{"formula": "the reaction Ru(EtCp)(dmpd)* → Ru(dmpd)* + (EtCp)* on Ru(0001) precovered with 3.8 NH per nm²", "case": "1.59 nm² cell, dmpd: 2,4-dimethylpentadienyl", "xc": "optB88-vdW//rev-vdW-DF2", "remark": "the same calculation in rev-vdW-DF2 missed its lab check on clean surfaces' barriers; the saddle is mainly another motion than the bond's breaking; the clean surface's value is doubtful", "change in apparent activation energy relative to the clean surface, both measured from the gas phase [eV]": 0.74}
{"formula": "Si", "case": "Al on a lattice site adjacent to Al on a lattice site, charge -1, spin 1/2, about D3d symmetry, nucleus: Al with 3 Si at 2.40 to 2.41 Å and 1 Al at 2.64 Å, part of the defect and with the most spin, mean of 2 alike", "xc": "r²SCAN on HSE06 geometries", "remark": "the isotropic part lacks core polarization", "²⁷Al isotropic hyperfine coupling constant [MHz]": 59.7, "b(²⁷Al) = (A∥ − A_iso)/2 [MHz]": 32.2}
{"formula": "gas-phase reaction TiCl3(NHtBu) → TiCl3 + NHtBu", "xc": "ωB97M(2)//PBE0-D3(BJ)", "remark": "not checked against measurements", "bond dissociation enthalpy (BDE) at 298 K [kJ/mol]": 336.4}
{"formula": "ZnGaInO₄", "sg": "No. 10", "case": "vacancy on the O sublattice adjacent to a Hf substitutional on In, in the cation-ordered cell, at the In site with 6 O nearest neighbours (average bond 2.19 Å) and the O site with 3 In and 1 Zn nearest neighbours (average bond 2.12 Å), spin moment 1 μB for charge +2 and 0 μB for charge +1, with the charge-+2 state metastable", "xc": "HISS", "remark": "one charge is never the lowest (negative U); the pair isn't bound at some charges; this method missed its lab check", "ε(2+/+) − Ev [eV]": 2.91, "Ec − ε(2+/+) [eV]": 1.14}
{"formula": "non-crystalline In-Ga oxide of metal composition In:Ga = 3:1", "case": "O atom (bonded to 4 In; 3.38 Å from the defect) at interstitial H (charge -1; as H on metal; nearest metals In at 1.8 Å, In at 2.2 Å, In at 2.5 Å, In at 3.0 Å and In at 3.1 Å)", "xc": "HSE06 on r²SCAN geometries", "remark": "such values missed their lab check; a learned potential made the glass; usually not the lowest form at this charge", "¹⁷O quadrupolar coupling constant C_Q [MHz]": 3.20}
{"formula": "gaseous Ru(allyl)Br(CO)2⁺", "case": "doublet, cation of: (allyl)bromodicarbonylruthenium", "xc": "ωB97X-D3(BJ)", "E_ZPE [eV]": 2.450}
{"formula": "low-density SiO₂ glass", "case": "one N2 molecule, lowest-energy site in one cell, centered 3.26 Å from the nearest atom of the pristine glass, shortest contact N–O 3.26 Å", "xc": "rev-vdW-DF2 on r²SCAN+rVV10 geometries", "remark": "not checked against measurements; the glass is a bond-switching model", "incorporation energy relative to the isolated gas species (negative if bound) [eV]": -0.25}
{"formula": "first-order saddle point along the gas-phase silylation pathway from GeH₄ + Si₂H₆ to GeH₃SiH₃ + SiH₄", "case": "S = 0 pathway", "xc": "ωB97X-D3(BJ)", "d(Si–H) of the forming bond [Å]": 1.62, "Mayer bond order of the forming Si-H bond": 0.48}
{"formula": "gas-phase silylation Si(CH3)3(N(CH3)2) + Si2H6 → CH3Si(CH3)2SiH3 + SiH3N(CH3)2", "xc": "transition-state theory with Eckart tunneling on ωB97M-V//ωB97X-D3(BJ)", "remark": "not checked against measurements", "decadic logarithm of the reaction rate constant in cm³ per molecule per second at 100 °C in the high-pressure limit": -41.0, "decadic logarithm of the reaction rate constant in cm³ per molecule per second at 200 °C in the high-pressure limit": -35.8, "decadic logarithm of the reaction rate constant in cm³ per molecule per second at 300 °C in the high-pressure limit": -32.4, "decadic logarithm of the reaction rate constant in cm³ per molecule per second at 400 °C in the high-pressure limit": -29.9}
{"formula": "substitutional Mg atom in the top layer of Mo(100)", "xc": "rev-vdW-DF2", "vertical offset of Mg above the highest atoms of the clean substrate [Å]": 0.45, "displacement Δr of Mg from its nominal lattice site [Å]": 0.53, "shortest Mg–Mo distance [Å]": 2.90, "Bader effective charge of Mg [e]": 1.21, "maximum relaxation distance of any host atom [Å]": 0.18}
{"formula": "Pb2P3O10", "sg": "Cm", "case": "r2SCAN structure, axes c < a < b", "xc": "DFT-HSE06", "vF (Fermi-surface average) [×10⁵ m/s]": 2.37}
{"formula": "hydroxylated monoclinic ZrO₂(1̄11) (4.5 bridging OH per nm²) with adsorbed CF₂", "case": "coverage 0.75 per nm², reacted: split into CHOF (with OH from the surface, on Zr) and F (on Zr), 1 C-F bond opened", "xc": "RPBE-D3//r²SCAN+rVV10", "remark": "not checked against measurements; other products may be lower", "reactive chemisorption energy, gas-phase reference (negative = exothermic) [eV]": -1.66}
{"formula": "the gas-phase dissociative electron attachment e⁻ + BeCl2 → BeCl + Cl⁻", "xc": "r²SCAN-D4//ωB97X-D3(BJ)", "remark": "not checked against measurements", "thermochemical reaction threshold ΔE(0 K) [eV]": 1.87}
{"formula": "single Ta-for-Ir substitution 0.8 Å under the terminating Si plane of IrSi(011)", "case": "indexed with b < a < c", "xc": "rev-vdW-DF2", "remark": "this method missed its lab check on pure metals", "substitution energy E_sub (Ta on the Ir site, elemental solid reference states) [eV]": 0.94, "E_seg (vs. equivalent site 3.5 Å deep, negative when this site is preferred) [eV]": 0.24}
{"formula": "reaction Al(iPr-amd)(C2H5)* → Al(iPr-amd)* + C2H5* on Al/Ni-terminated NiAl(110)", "case": "iPr-amd: N,N'-diisopropylacetamidinate", "xc": "harmonic transition-state theory on RPBE//rev-vdW-DF2", "lg(k_fwd/s⁻¹) at 200 °C": 9.4, "lg(k_fwd/s⁻¹) at 300 °C": 10.2, "lg(k_fwd/s⁻¹) at 400 °C": 10.7, "log10 kb (s⁻¹ per site, unit coverages) at 300 °C": 6.7}
{"formula": "porous organosilicate glass (SiCOH) with two methyl groups to three Si (modelled as Si27C18O45H54)", "case": "reaction Si-CH3 + H2O → Si-OH + CH4 of one molecule with one Si-CH3 bond, lowest found in a search over such bonds", "xc": "PBE0-D3(BJ) on r²SCAN+rVV10 geometries", "remark": "the same calculation in r2SCAN+rVV10 missed its lab check on reaction energies; the glass is a bond-switching model", "reaction energy (relative to the gas-phase molecule and pristine glass, by-product in the gas phase, negative if exothermic) [eV]": -1.17}